First-principles data

Within r²SCAN+SOC, ZnAg2SiS2TeSe (#8) is found to have an energy of mixing from Ag2ZnSiS2Te2 and Ag2ZnSiS2Se2 in the Fmm2 structure of -2.520 meV/atom.